DFT-LDA predicts that a neutral Hf antisite on the Nb site in tetragonal NbHfO4 (P-4m2, no. 115) (24-atom cell) (remark: doubtful) has an electronic density of states near the Fermi level (within about 0.4 eV) of 0.431 states/eV per atom.

BLYP gives the (11-20) surface plane of rhombohedral VTaC2 (R-3m, no. 166) (6.2 Å film) (remark: doubtful: it includes the strain energy of another functional's geometry) an E_surf of 2.67 J/m^2.

DFT (PBE) gives the (100) surface plane of monoclinic Ti2Hf (C2/m, no. 12) (15.9 Å film) a nearest-neighbor distance averaged over all atoms of 2.872 angstrom, a slab thickness d between the centres of the outermost atoms of 15.11 angstrom and a shortest nearest-neighbor distance of 2.808 angstrom.

PET-OMat-S (machine-learned potential) predicts that orthorhombic NbCr5C6 (Pmmm, no. 47) has a Hill shear modulus of 143.1 GPa, a Hill-averaged Young's modulus of 356.7 GPa and a maximum zone-centre vibrational frequency of the computational cell of 725.3 cm-1.

DFT (PBE) gives Ga at the Mg position in chalcopyrite SnMgAs2 (12.5% Ga) a cell length a of 6.152 angstrom, a lattice constant c of 12.08 angstrom, an average bond length at the dopant site (4 nearest neighbors) of 2.541 angstrom and a ΔV_atom/V_atom of -0.019 %.

r²SCAN+D3(BJ) predicts that tetragonal tungsten(VI) sulfide (P4/ncc, no. 130) has an average volume per atom of 23.9 Å3/atom.

vdW-DF-C09 predicts that a neutral N vacancy in Al2NP (R3m) (28-atom cell, from the pure elements) (remark: doubtful: it includes the strain energy of another functional's geometry) has an energy of formation of 3.95 eV.

DFT (PBEsol) predicts that the (001) surface plane of tetragonal GaIn2 (I4/mmm, no. 139) (6.3 Å film) has a WF of 4.17 eV.

r2SCAN meta-GGA gives Ge substituting for Si in KAlSiO4 (P31c) (1 in 6) a cell length a of 5.167 angstrom, a lattice constant c of 8.817 angstrom, an average bond length at the dopant site (4 nearest neighbors) of 1.739 angstrom and a ΔV_atom/V_atom of 1.107 %.

DFT (PBEsol) predicts that the (010) surface plane of orthorhombic NbTiZrN3 (Imm2, no. 44) (6.6 Å film) has an E_surf of 1.52 J/m^2.

DFT (PBE) predicts that the (111) surface plane of cubic Ag3Ni (Pm-3m, no. 221) (9.2 Å film) has a nearest-neighbor distance averaged over all atoms of 2.747 angstrom, a slab thickness d between the centres of the outermost atoms of 6.987 angstrom and a shortest nearest-neighbor distance of 2.690 angstrom.

DFT-LDA gives a neutral Pt-on-Ga antisite in PtHg2GaPb2 (R-3m) (24-atom cell) an electronic density of states near the Fermi level (within about 0.4 eV) of 0.412 states/eV per atom.